Calculated properties

Within RPBE, N diffusion along the Σ5 (001) twist grain boundary in bcc Mo (remark: the same calculation in r2SCAN missed its lab check) is found to have a substitutional N energy relative to the most stable N site there of 1.70 eV and a relative energy of interstitial N, referenced to the most stable N state there of 0.00 eV. interphase-boundary diffusion of N along the coincidence-matched Cu(111)/Ru(0001) interface (near-coincidence match 13:12, rotated through 16.1°, Ru layer strained in plane by -2.7% and -2.7%) was studied in r2SCAN (remark: this method missed its lab check; an idealized interface; metastable, as the host can rebuild around the defect), where its substitutional N energy relative to the most stable N site there equals 0.69 eV. N diffusion along the Σ5(310)[001] STGB in fcc Ir was studied in r2SCAN (remark: this method missed its lab check), where its substitutional N energy relative to the most stable N site there equals 0.88 eV and its relative energy of interstitial N, referenced to the most stable N state there equals 0.00 eV. N diffusion along the coincidence interface of Ru(0001) with Si-terminated 3C-SiC(111) (matched at 4:3 surface cells, rotated by 30°, SiC strained by 1.4% and 1.4%) was studied in RPBE (remark: the same calculation in r2SCAN missed its lab check; an idealized interface), where its substitutional N energy relative to the most stable N site there equals 1.38 eV and its relative energy of interstitial N, referenced to the most stable N state there equals 0.00 eV.